Simulation summary

r²SCAN+U predicts that NiCoAl2O6 [R3] has a volume of 8.8 Å³ per atom.